First-principles data

At the LAK on r2SCAN geometries level, an O atom (bonded to 2 In and 1 Ga; to 2 In, 1 Ga and 1 Zn without the defect; 2.59 Å from the defect) at an O vacancy holding one H (charge -1; as H on metal; the missing O was bonded to 1 In, 2 Ga and 1 Zn; nearest metals Zn at 1.8 Å, Ga at 2.2 Å, Ga at 2.4 Å, In at 2.5 Å and Ga at 2.9 Å) in amorphous InGaZnO₄ (remark: such values missed their lab check; a learned potential made the glass; it may ionize in a larger cell; metals trap two of the electrons, and in HSE06 such forms are almost never as stable as charge +1; includes a lasting rearrangement of the glass) shows a ¹⁷O quadrupole coupling constant (C_Q) of 5.77 MHz.